Calculated properties

compound  system  theory  remark  result
NbCl5 on clean W(110)  molecular adsorbate, areal density 0.88 nm⁻²  vdW-DF2  at best metastable, as a reacted form is lower in r2SCAN+rVV10  d_min(Nb_ads-W_surf) 2.75 Å
amorphous HfO2 film surface with an areal OH density of 6.7/nm²  reaction [C6H13S]* + HfCl4 → Cl* + [C6H13S]HfCl3 at a full inhibitor layer of hexanethiol (bound by HexSH + OH* → C6H13S* + H2O; 4.2 per nm²), less one molecule per cell,, 1.19 nm² of surface per supercell  optB88-vdW//r2SCAN+rVV10  not checked against measurements; a lower path may exist; from a constrained structure, not a true saddle; one patch of a glass that a learned potential made; the products lie above the transition state; the top may be a constrained point on the way into the layer  transition-state energy relative to the separated reactants -0.68 eV
the gas-phase ion-pair formation e⁻ + TiCl(NH3) → TiCl⁻ + NH3⁺ + e⁻  -  PBE0-D3(BJ)//ωB97X-D3(BJ)  not checked against measurements; a ground state's spin is unsure  thermochemical threshold at 0 K 10.15 eV
polar orthorhombic (Pca21) ZrO2 with Y on 3.12% of the cation sites and Nb on 3.12% of the cation sites  stress-free, one quasi-random Zr30YNbO64 cell, lowest unconstrained path found for polarization reversal in 32 formula units  r2SCAN+rVV10  not checked against measurements  polarization reversal barrier 32.5 meV per formula unit